DFT results

r2SCAN+D4 gives La3NOS2 (C2/m) (remark: doubtful: it includes the strain energy of another functional's geometry) a formation energy per atom of -2.73 eV atom⁻¹. rMS-RPBEl predicts that ZrTi5C6 (P4/mmm) (remark: doubtful: it includes the strain energy of another functional's geometry) has a formation energy per atom of -0.86 eV atom⁻¹. PBEsol+D3 predicts that CdGe$_{2}$SiP$_{4}$ (Fmm2) (remark: doubtful: it includes the strain energy of another functional's geometry) has a formation energy per atom of -0.06 eV atom⁻¹. HSE06 predicts that KNaLi$_{2}$Te$_{2}$ (P4mm) has a formation energy per atom of -1.15 eV atom⁻¹. PET-MAD-S 1.6 (machine-learned potential) gives Hg2SnGeP4 (I-4) a formation energy per atom of -0.01 eV atom⁻¹. r2SCAN predicts that Ta$_{3}$Ir (Pm$\bar{3}$n) has a formation energy per atom of -0.54 eV atom⁻¹. r2SCAN+D3(BJ) predicts that TiPtS2Se2 (P-3m1) has a formation energy per atom of -0.98 eV atom⁻¹. LDA gives HfZrS2Te2 (P-3m1) a formation energy per atom of -1.30 eV atom⁻¹. MACE-MPA-0 (machine-learned potential) predicts that SrYAu$_{2}$Ga$_{2}$ (P$\bar{3}$m1) has a formation energy per atom of -0.75 eV atom⁻¹. PBEsol predicts that Ba$_{4}$CaBi$_{2}$O$_{2}$ (P4/mmm) has a formation energy per atom of -1.75 eV atom⁻¹. HSE06 gives Ag$_{3}$NbS$_{3}$Se (R3m) a formation energy per atom of -0.58 eV atom⁻¹. LDA predicts that TaRu2Pt (I-4m2) has a formation energy per atom of -0.39 eV atom⁻¹. r2SCAN predicts that NaLi$_{2}$Se$_{9}$ (Imm2) has a formation energy per atom of -0.45 eV atom⁻¹. TM gives Na$_{2}$KAt$_{3}$ (P$\bar{3}$m1) a formation energy per atom of -1.33 eV atom⁻¹. r2SCAN predicts that LaCu$_{3}$Al$_{2}$ (P6/mmm) has a formation energy per atom of -0.32 eV atom⁻¹. HSE06 gives HgAlSeI (P3m1) a formation energy per atom of -0.65 eV atom⁻¹.